First-principles data

Pa2PI2 (P-3m1, #164) by r2SCAN+rVV10 -> spin polarisation of current -80 %
Sr2IrO4 (distrontium iridium tetroxide) (I4/mmm, #139) by r²SCAN -> spin polarisation of current -88 %
Rb2Ce3S6 (C2/m, #12) by r2SCAN+rVV10 -> spin polarisation of current 100 %
Rb2U2NpS6 (C2/m, #12) by r2SCAN+rVV10 -> spin polarisation of current 100 %
KCuCrSe2S (P2_1/m, #11) by r²SCAN -> spin polarisation of current 0.0 %
UNp2F11 (Ibam, #72) by r2SCAN+U -> spin polarisation of current 100 %
Rb3Li2GaF9 (P-3m1, #164) by r²SCAN -> spin polarisation of current -100 %
NpOSe (P4/nmm, #129) by r²SCAN -> spin polarisation of current 97 %
Cs3U3SnS8 (R-3m, #166) by r2SCAN+rVV10 -> spin polarisation of current 100 %
LaRhAsO (P4/nmm, #129) by r²SCAN -> spin polarisation of current 19 %
RbAmSe4 (P4/nbm, #125) by r2SCAN+rVV10 -> spin polarisation of current 15 %
AgNiF2 (R-3m) by r2SCAN+U+rVV10 -> spin polarisation of current 4 %
Rb2Cd3ScF12 (R-3m, #166) by r²SCAN -> spin polarisation of current -45 %
Cu2V6O15 (P-1, #2) by r2SCAN+U -> spin polarisation of current 100 %